Calculated properties

compound & space group & case & theory & remark & result & experiment \\
\hline
AgCu2AsS4 & Pmn21 & - & HSE06 hybrid DFT & - & calculated bandgap 1.16 eV & - \\
intermetallic NbPd$_2$ & Immm & - & TM & - & formation energy -0.43 eV per atom & - \\
Ti3Pt2Si & P4/mmm & on the lattice of Ti3Pt2Ga & r²SCAN+SOC & - & electronic DOS in a window of about ±0.2 eV centered on the Fermi energy 0.899 states/eV per atom & - \\
TaNbCu2Si4 & P4mm & - & HSE06 hybrid DFT & - & formation energy -0.45 eV per atom & - \\
intermetallic Hf$_2$MoAg & P4/mmm & - & rev-vdW-DF2 & - & electronic DOS in a window of about ±0.2 eV centered on the Fermi energy 0.781 states/eV per atom; Fermi-surface average of v$_F$ 4.174 10⁵ m/s & - \\
MgNiO2 & I41/amd & -1% biaxial strain in the (001) plane & OFR2 & not the ground state & maximum site-projected spin moment 1.616 μB & - \\
ordered Ge$_{0.25}$Si$_{0.75}$O$_2$ & P2/m & - & BLYP & - & average volume per atom 8.8 Å^3/atom & - \\
gallium indium aluminum nitride GaIn$_2$AlN$_4$ & I$\bar{4}$ & - & DFT (PBEsol) & - & polycrystalline shear modulus in the Voigt-Reuss-Hill approximation 78.81 GPa; Young's modulus E in the Hill approximation 203.6 GPa; single-crystal elastic constant C11 227.3 GPa; single-crystal elastic constant C12 133.0 GPa; single-crystal elastic constant C13 134.2 GPa & - \\
intermetallic Nb$_2$IrZn & P4/mmm & - & r2SCAN meta-GGA & - & formation energy -0.33 eV per atom & - \\
intermetallic Ta$_2$TiCo$_9$ & P$\bar{3}$m1 & - & HSE06 hybrid DFT & - & average volume per atom 11.4 Å^3/atom & - \\
Ga$_2$AlPBi$_2$ & I$\bar{4}$m2 & - & PET-MAD-S 1.6 (machine-learned potential) & without LO-TO splitting & highest phonon wavenumber at q = 0 (without LO–TO splitting) 319 cm-1 & - \\
B$_4$NPAs$_2$ & P$\bar{4}$m2 & - & DFT (PBEsol) & - & average volume per atom 11.0 Å^3/atom & - \\
CuSrSbF & P4/nmm & - & DFT (PBEsol) & - & formation energy -1.70 eV per atom & - \\
indium gallium oxide InGaO$_3$ & R3c & biaxially strained by +0.75% in the (0001) plane & DFT (PBEsol) & - & calculated bandgap 1.61 eV & unstrained InGaO3 (β-Ga2O3 type, C2/m): band gap = 3.3 eV (approximate) \\
Li$_2$SiTeO$_6$ & R3 & - & r2SCAN meta-GGA & - & harmonic mean of the directional hole effective masses 3.195 mₑ & - \\
LuBr2Cl & P1 & - & r²SCAN+rVV10 & - & calculated minimum direct energy gap 4.802 eV & - \\